First-principles data

formula & space group & theory & E$_g$^dir (evGW₀) [eV] & experiment \\
\hline
Sc2BPS6 & R3 & evGW0 from PBE & 3.21 & - \\
scheelite-type BaMoO4 & I41/a & evGW0 from r²SCAN & 6.97 & optical gap 4.5 eV (scheelite, powder, ball-milled 5 h at 500 rpm, crystallite size 24 nm, UV-Vis absorption) \\
tetragonal CaSO$_4$ & I4$_1$/a & evGW0 from r²SCAN & 10.41 & - \\
AlOCl & Pmmn & evGW0 from PBE & 9.28 & - \\
rhombohedral CsRb$_3$Cl$_4$ & R-3m & evGW0 from r²SCAN & 8.71 & - \\
kieserite (MgSO$_4$·H$_2$O) & - & evGW0 from r²SCAN & 10.09 & - \\
rhombohedral Be$_2$(BO$_3$)F & R32 & evGW0 from r²SCAN & 10.50 & - \\
KAsO3 & Pbcm & evGW0 from r²SCAN & 6.71 & - \\
tetragonal Hf$_2$ZrGeO$_8$ & I-42m & evGW0 from r²SCAN & 6.83 & - \\
orthorhombic CdSiN$_2$ & Pna2$_1$ & evGW0 from r²SCAN & 3.73 & - \\
orthorhombic Ca$_2$Al$_2$O$_5$ & Ima2 & evGW0 from r²SCAN & 6.70 & - \\
tetragonal Rb$_2$ZrBr$_4$Cl$_2$ & I4/mmm & evGW0 from r²SCAN & 5.59 & - \\
cubic SrSiF$_6$ & Fm-3m & evGW0 from PBE & 12.72 & - \\
CdZn2Se3 & Cmc21 & evGW0 from r²SCAN & 2.53 & - \\
orthorhombic TlOF & Imm2 & evGW0 from PBE & 0.83 & - \\
K3P & P63/mmc & evGW0 from r²SCAN & 1.20 & - \\